Computed values

Calculations on solid Al(hmds)2(C7H13N)H (C7H13N has SMILES C1CN2CCC1CC2) (molecular crystal, space group P-1, 2 formula units per primitive cell, hypothetical packing copied from the Ga analogue) with rev-vdW-DF2 yield an average Al-N bond distance of 1.928 Å, a closest intermolecular H···H contact of 2.08 Å, a closest intermolecular C···H contact of 2.71 Å and a closest intermolecular C···C contact of 3.58 Å.